Computed values

With HSE06 (partly with r2SCAN force constants) + T-matrix, we obtain for a carbon-for-gallium substitution in zinc-blende GaAs [F-43m, cubic] (charge-neutral, 1 unpaired spin) (remark: not checked against measurements; leaves out scattering by the defect's spin or reorientation; the change in the bonds probably reaches beyond the atoms calculated; from a small supercell, whose images affect the defect strongly) a frequency of the lowest phonon-scattering resonance, sharp or broad, determined from scattering phase shifts of 3.6 THz.
With HSE06 (partly with r2SCAN force constants) + T-matrix, we obtain for iron at an interstitial site in α-Al2O3 [R-3c, rhombohedral] (charge state 0, 2 unpaired spins) (remark: not checked against measurements; leaves out scattering by the defect's spin or reorientation) a frequency of the lowest phonon-scattering resonance, sharp or broad, determined from scattering phase shifts of 2.9 THz.